DFT results

## V4GeC2P in P-6m2
DFT-r2SCAN results
average volume of vanadium atoms by Bader partitioning: 8.6 Å^3
average volume of germanium atoms by Bader partitioning: 18.6 Å^3
average volume of carbon atoms by Bader partitioning: 10.9 Å^3
average volume of phosphorus atoms by Bader partitioning: 16.3 Å^3

## VCoAsO6 in P-31c
r2SCAN+U results
average volume of cobalt atoms by Bader partitioning: 9.4 Å^3
average volume of vanadium atoms by Bader partitioning: 6.1 Å^3
average volume of arsenic atoms by Bader partitioning: 5.7 Å^3
average volume of oxygen atoms by Bader partitioning: 11.5 Å^3

## Sn2La6Si in Amm2
DFT-r2SCAN results
average volume of lanthanum atoms by Bader partitioning: 28.6 Å^3
average volume of tin atoms by Bader partitioning: 42.1 Å^3
average volume of silicon atoms by Bader partitioning: 34.2 Å^3

## Rh6La2As3 in P-62m
DFT-r2SCAN results
average volume of lanthanum atoms by Bader partitioning: 19.8 Å^3
average volume of rhodium atoms by Bader partitioning: 17.8 Å^3
average volume of arsenic atoms by Bader partitioning: 17.7 Å^3

## Al3Mn4Hf2C3 in C2/c
DFT-r2SCAN results
average volume of hafnium atoms by Bader partitioning: 13.4 Å^3
average volume of manganese atoms by Bader partitioning: 11.8 Å^3
average volume of aluminum atoms by Bader partitioning: 14.7 Å^3
average volume of carbon atoms by Bader partitioning: 10.6 Å^3

## Ag10Si3S11 in P-1
DFT-r2SCAN results
average volume of silver atoms by Bader partitioning: 20.1 Å^3
average volume of silicon atoms by Bader partitioning: 5.8 Å^3
average volume of sulfur atoms by Bader partitioning: 24.9 Å^3

## PtRhMn6 in P4/mmm
DFT-r2SCAN results
average volume of manganese atoms by Bader partitioning: 12.1 Å^3
average volume of rhodium atoms by Bader partitioning: 19.1 Å^3
average volume of platinum atoms by Bader partitioning: 21.6 Å^3

## Zr2FeSrN4 in Cmcm
DFT-r2SCAN results
average volume of strontium atoms by Bader partitioning: 16.0 Å^3
average volume of iron atoms by Bader partitioning: 9.3 Å^3
average volume of zirconium atoms by Bader partitioning: 11.3 Å^3
average volume of nitrogen atoms by Bader partitioning: 14.2 Å^3

## K2Zn5P4 in Cmcm
DFT-r2SCAN results
average volume of potassium atoms by Bader partitioning: 19.3 Å^3
average volume of zinc atoms by Bader partitioning: 14.1 Å^3
average volume of phosphorus atoms by Bader partitioning: 26.3 Å^3

## CuPd2Rh in R3m
DFT-r2SCAN results
average volume of rhodium atoms by Bader partitioning: 14.6 Å^3
average volume of palladium atoms by Bader partitioning: 14.8 Å^3
average volume of copper atoms by Bader partitioning: 11.6 Å^3

## MnUF6·3H2O in C2/c
r2SCAN+U results
average volume of manganese atoms by Bader partitioning: 10.0 Å^3
average volume of uranium atoms by Bader partitioning: 15.1 Å^3
average volume of oxygen atoms by Bader partitioning: 17.4 Å^3
average volume of hydrogen atoms by Bader partitioning: 1.8 Å^3
average volume of fluorine atoms by Bader partitioning: 14.0 Å^3

## MgAg2BaF6 in P2_1/c
DFT-r2SCAN results
average volume of silver atoms by Bader partitioning: 19.4 Å^3
average volume of barium atoms by Bader partitioning: 24.0 Å^3
average volume of magnesium atoms by Bader partitioning: 4.5 Å^3
average volume of fluorine atoms by Bader partitioning: 14.1 Å^3